Simulation summary

Crystal & Symmetry & System & Functional & Result \\
\hline
triclinic arsenic(III) telluride & P$\bar{1}$ & point defect P$_{Te}$ (6-fold site), 1 in every 21 substituted & rVV10 & cell parameter a 4.183 Å; lattice parameter b 4.113 Å; c-axis lattice parameter 10.09 Å; average nearest-neighbor distance at the 6-coordinate dopant site 2.892 Å; volumetric strain based on volume per atom -0.943 % \\
orthorhombic LaIr$_2$SnSb & Cmme & point defect Ge$_{Sn}$, 1 in every 6 substituted & DFT (r2SCAN) & cell parameter a 6.255 Å; lattice parameter b 6.269 Å; c-axis lattice parameter 10.94 Å; average nearest-neighbor distance at the 4-coordinate dopant site 2.539 Å; volumetric strain based on volume per atom -1.093 % \\